crystal; case; method; remark; log₁₀ of the ratio of uptake rates, O-covered Mo to SiO₂, at 150 °C; log₁₀ of the ratio of uptake rates, O-covered Mo to SiO₂, at 250 °C; log₁₀ of the ratio of uptake rates, O-covered Mo to SiO₂, at 350 °C
half-monolayer threefold-hollow O on Mo(110) in a 2×1 arrangement versus amorphous SiO₂ with 4.1 surface OH per nm²; initial uptake of tetrakis(ethylmethylamido)hafnium with no inhibitor, at 10 Pa precursor; transition-state theory on rev-vdW-DF2//r²SCAN+rVV10 (no better than guessing on published processes); "this method missed its lab check on sticking probabilities; first steps on ideal surfaces, not a film's selectivity; one patch of a glass that a learned potential made; the slab has a lower form; this approach missed its lab check on selectivity; uptake on O-covered Mo may be too high; uptake on SiO2 may be too high"; 0.0; 0.0; 0.0